{"compound": "PdH2I4", "space_group": "P-1, #2", "method": "r2SCAN+rVV10", "electron effective mass at 2° from the a axis [mₑ]": 0.47, "me* (16° from [111]) [mₑ]": 2.6, "conduction-band effective mass 33° off the ac-plane normal [mₑ]": 11}
{"compound": "PaY3Rb3Se8", "space_group": "R-3m, #166", "method": "r2SCAN+rVV10", "conduction-band effective mass parallel to the ab plane [mₑ]": 0.92, "c-axis electron effective mass [mₑ]": 0.97}
{"compound": "SnTlSbO6", "space_group": "P42nm, #102", "method": "DFT-r2SCAN", "conduction-band effective mass parallel to the ab plane [mₑ]": 0.18, "c-axis electron effective mass [mₑ]": 0.16}
{"compound": "C8H3Cl3N2O2", "space_group": "P-1, #2", "method": "r2SCAN+rVV10", "me* (21° from [11−1]) [mₑ]": 2.6, "me* (13° from [1−10]) [mₑ]": 4.9, "me* (6° from [111]) [mₑ]": 7.9}
{"compound": "IrSrCsCl6", "space_group": "P312, #149", "method": "r2SCAN+rVV10", "conduction-band effective mass parallel to the ab plane [mₑ]": 6.8, "c-axis electron effective mass [mₑ]": 4.6}
{"compound": "β-LiZnPO4·H2O", "method": "DFT-r2SCAN", "c-axis electron effective mass [mₑ]": 0.52, "me* along b [mₑ]": 0.53, "electron effective mass along the a axis [mₑ]": 0.54}
{"compound": "Tl3FrCl8", "space_group": "P-3m1, #164", "method": "r2SCAN+rVV10", "conduction-band effective mass parallel to the ab plane [mₑ]": 0.41, "c-axis electron effective mass [mₑ]": 1.4}
{"compound": "CrSr2O4", "space_group": "P21/c, #14", "method": "r2SCAN+U", "electron effective mass m* along a direction tilted 2° from the reciprocal axis a* [mₑ]": 6.8, "effective mass of electrons in the plane perpendicular to that direction [mₑ]": 3.3}
{"compound": "CoNi2Rb2S4", "space_group": "Fmmm, #69", "method": "DFT-r2SCAN", "electron effective mass along the a axis [mₑ]": 0.83, "c-axis electron effective mass [mₑ]": 1.8, "me* along b [mₑ]": 2.4}
{"compound": "CsAuSe2O8", "space_group": "C2/m, #12", "method": "DFT-r2SCAN", "me* along b [mₑ]": 0.69, "electron mass 5° off the c-axis [mₑ]": 32}
{"compound": "IrNd3O7", "space_group": "P21/c, #14", "method": "DFT-r2SCAN", "me* along b [mₑ]": 3.8, "electron mass 14° off the c-axis [mₑ]": 9.1, "electron effective mass m* along a direction tilted 14° from the reciprocal axis a* [mₑ]": 24}
{"compound": "MnAg2P2S6", "space_group": "C2/c, #15", "method": "r2SCAN+rVV10", "me* along b [mₑ]": 0.34, "electron effective mass along the a axis [mₑ]": 0.43, "effective mass of electrons along the ab-plane normal [mₑ]": 9.2}
{"compound": "PbNaCsCl6", "space_group": "P312, #149", "method": "r2SCAN+rVV10", "conduction-band effective mass parallel to the ab plane [mₑ]": 3.1, "c-axis electron effective mass [mₑ]": 2.1}
{"compound": "ZnLaKS3", "space_group": "Pnma, #62", "method": "DFT-r2SCAN", "me* along b [mₑ]": 0.72, "electron effective mass along the a axis [mₑ]": 2.8, "c-axis electron effective mass [mₑ]": 4.8}
{"compound": "La2HBr3", "space_group": "C2/m", "method": "r2SCAN+rVV10", "me* along b [mₑ]": 0.77, "me* at 8° from the ab-plane normal [mₑ]": 1.6, "electron effective mass at 8° from the a axis [mₑ]": 8.2}
{"compound": "BeKCsH4", "space_group": "Cmcm, #63", "method": "DFT-r2SCAN", "c-axis electron effective mass [mₑ]": 0.55, "electron effective mass along the a axis [mₑ]": 0.67, "me* along b [mₑ]": 1.9}
{"compound": "Nb8Li7O24", "space_group": "P1, #1", "method": "DFT-r2SCAN", "me* (6° from [110]) [mₑ]": 14, "electron effective mass at 29° from the a axis [mₑ]": 21}
{"compound": "NaRbGeO3", "space_group": "Pna21, #33", "method": "DFT-r2SCAN", "c-axis electron effective mass [mₑ]": 0.42, "electron effective mass along the a axis [mₑ]": 0.43, "me* along b [mₑ]": 0.44}
{"compound": "NbTi3La3Ba2O15", "space_group": "P3c1, #158", "method": "DFT-r2SCAN", "conduction-band effective mass parallel to the ab plane [mₑ]": 2.4}
{"compound": "MoNaSbO5", "space_group": "P21/c, #14", "method": "DFT-r2SCAN", "me* along b [mₑ]": 2.2, "c-axis electron effective mass [mₑ]": 7.2, "me* (⊥ bc) [mₑ]": 30}
{"compound": "Ba3AsOCl", "space_group": "P21/m, #11", "method": "r2SCAN+rVV10", "me* along b [mₑ]": 0.41, "electron effective mass at 3° from the a axis [mₑ]": 0.59, "me* at 3° from the ab-plane normal [mₑ]": 6.0}
{"compound": "MnNi3Y4O12", "space_group": "P-1, #2", "method": "r2SCAN+U", "electron effective mass at 19° from the b axis [mₑ]": 0.38, "electron effective mass m* along a direction tilted 27° from the reciprocal axis a* [mₑ]": 3.2, "electron mass 19° off the c-axis [mₑ]": 8.4}
{"compound": "La4O4S3", "space_group": "Amm2, #38", "method": "DFT-r2SCAN", "electron effective mass along the a axis [mₑ]": 0.21, "me* along b [mₑ]": 1.8, "c-axis electron effective mass [mₑ]": 2.9}
{"compound": "BaLiKH4", "space_group": "Cmcm, #63", "method": "DFT-r2SCAN", "c-axis electron effective mass [mₑ]": 0.56, "electron effective mass along the a axis [mₑ]": 0.61, "me* along b [mₑ]": 0.74}
{"compound": "Pt2BaS3", "space_group": "P41212, #92", "method": "DFT-r2SCAN", "conduction-band effective mass parallel to the ab plane [mₑ]": 1.2, "c-axis electron effective mass [mₑ]": 0.72}
{"compound": "VY3Li4O8", "space_group": "C2, #5", "method": "r2SCAN+U", "electron effective mass m* along a direction tilted 2° from the reciprocal axis a* [mₑ]": 20, "me* along b [mₑ]": 50}
{"compound": "InAuS2", "space_group": "P63/mmc, #194", "method": "DFT-r2SCAN", "conduction-band effective mass parallel to the ab plane [mₑ]": 0.28, "c-axis electron effective mass [mₑ]": 0.16}
{"compound": "YAsOSe2", "space_group": "P4/nmm", "method": "r2SCAN+rVV10", "conduction-band effective mass parallel to the ab plane [mₑ]": 0.077, "c-axis electron effective mass [mₑ]": 14}
{"compound": "K2RbBAs2", "space_group": "C2/c, #15", "method": "r2SCAN+rVV10", "me* at 4° from the ab-plane normal [mₑ]": 0.53, "me* along b [mₑ]": 0.58, "electron effective mass at 4° from the a axis [mₑ]": 0.60}
{"compound": "SrMgS2O8", "space_group": "R-3, #148", "method": "DFT-r2SCAN", "conduction-band effective mass parallel to the ab plane [mₑ]": 0.48, "c-axis electron effective mass [mₑ]": 0.53}
{"compound": "Na4KSbO5", "space_group": "C2/m, #12", "method": "DFT-r2SCAN", "me* at 13° from the ab-plane normal [mₑ]": 0.38, "me* along b [mₑ]": 0.41, "electron effective mass at 13° from the a axis [mₑ]": 0.46}
{"compound": "IrTiYO6", "space_group": "C2/c, #15", "method": "DFT-r2SCAN", "me* along b [mₑ]": 4.5, "electron effective mass along the a axis [mₑ]": 5.1}